Computed values

r2SCAN+rVV10 gives Mn3AlAs3 (I-4m2, No. 119) (remark: the magnetic order is undecided) a net spin moment of 0.18 Bohr magnetons per atom.